K3VO4 (I-42m), -1% biaxial strain in the (001) plane; DFT-r2SCAN; static dielectric constant ε0 6
La3YB4S12 (Pm); DFT-r2SCAN; static dielectric constant ε0 12
NaInSe2 (I-42d); DFT-PBEsol; static dielectric constant ε0 9
ordered Cd0.2Mg0.8S0.8Se0.2 (I-4m2), (110) plane strained biaxially by -4.5%; r2SCAN+D4; static dielectric constant ε0 7
ordered Cd0.5Mg0.5S0.5Se0.5 (Cm); DFT-PBEsol; static dielectric constant ε0 8
Cs3Cd2Cl7 (I4/mmm); DFT-PBEsol; static dielectric constant ε0 9
ordered ZnS0.2Te0.8 (Imm2); DFT-r2SCAN; static dielectric constant ε0 11
Na2CdSTe (Cm); DFT-PBEsol; static dielectric constant ε0 12
barium indium oxide (Ba2In2O5) (P4/mmm); DFT-PBEsol (remark: doubtful); static dielectric constant ε0 63
rubidium thallium indium oxide (Rb2TlInO4) (P2/m), (010) plane strained biaxially by -1%; DFT-r2SCAN; static dielectric constant ε0 12
potassium silver rhodium fluoride (K2AgRhF6) (Fm-3m); DFT-r2SCAN; static dielectric constant ε0 14
calcium magnesium telluride (CaMg2Te3) (Immm); DFT-PBEsol; static dielectric constant ε0 22
Y2C3N6 (C2/m), (001) plane strained biaxially by -2.4%; DFT-PBEsol; static dielectric constant ε0 11
SrSiF6 (R-3), at the lattice parameters of CaSiF6; r2SCAN+D3(BJ)-ATM; static dielectric constant ε0 6
beryllium mercury telluride (Be3HgTe4) (P-43m); DFT-PBEsol (remark: doubtful); static dielectric constant ε0 11
strontium aluminum telluride (SrAl2Te4) (I422), -2.25% biaxial strain in (001), no Poisson relaxation; DFT-r2SCAN; static dielectric constant ε0 11
BiGaO2S (P4mm); r2SCAN+D3(BJ); static dielectric constant ε0 28
ordered SrTa0.5Nb0.5F7 (Pm), (001) plane strained biaxially by -0.75%; DFT-r2SCAN; static dielectric constant ε0 8
ilmenite-type ZnSnO3 (R-3); DFT-PBEsol; static dielectric constant ε0 15
lithium strontium gold oxide (LiSr2AuO4) (P4/mmm); DFT-PBEsol; static dielectric constant ε0 14
Na3GaI4 (I4/mmm); DFT-PBEsol; static dielectric constant ε0 13
lithium indium aluminum sulfide (Li3InAl2S6) (I-4), at the lattice parameters of Li3InAl2Se6; DFT-r2SCAN; static dielectric constant ε0 8
Sc2O2S (P-3m1); DFT-PBEsol; static dielectric constant ε0 18
baddeleyite-type TaNO; DFT-PBEsol; static dielectric constant ε0 26
ordered Sr0.25Ca0.75Te0.75S0.25 (Amm2); DFT-r2SCAN; static dielectric constant ε0 13
pyrite-type SiN2, (001) plane strained biaxially by +2.4%; DFT-r2SCAN; static dielectric constant ε0 12
wolframite InNbO4; DFT-PBEsol; static dielectric constant ε0 21
La2YScO6 (R3); r2SCAN+D3(BJ); static dielectric constant ε0 20
LiZn2GaSe4 (I-42m); DFT-PBEsol; static dielectric constant ε0 10
rubidium lithium aluminum hydride (Rb2LiAlH6) (P-3m1); DFT-PBEsol; static dielectric constant ε0 8
AgBGeO4 (I-4); DFT-PBEsol; static dielectric constant ε0 8
AcLu3O4Se2 (Cm); DFT-r2SCAN; static dielectric constant ε0 15